DFT results

* amorphous HfO2 with 6.7 OH per nm², reaction O-[C6H11]* + MoO2Cl2 → O-MoOCl2(O[C6H11])* at a full inhibitor layer of 3-hexyne (bound by hexyne + H* → C6H11*; 2.5 per nm²), less one molecule per cell,, 1.19 nm² cell: HSE06-D3(BJ)//r2SCAN+rVV10 (remark: not checked against measurements; from a constrained structure, not a true saddle; one patch of a glass that a learned potential made) transition-state energy (relative to the separated reactants) 0.73 eV, activation barrier (from the adsorbed state) 1.77 eV
* pristine Cu(111), reaction [C6H6N]* + Si2Cl6 → Cl* + [C6H6N]Si(SiCl3)Cl2 at a full inhibitor layer of aniline (bound by aniline → C6H6N* + ½ H2; 5.4 per nm²), less one molecule per cell,, 1.48 nm² periodic slab model: rev-vdW-DF2//r2SCAN+rVV10 (remark: not checked against measurements; a higher saddle may lie on the way; a lower path may exist; from a constrained structure, not a true saddle; the top may be a constrained point on the way into the layer) transition-state energy (relative to the separated reactants) 2.39 eV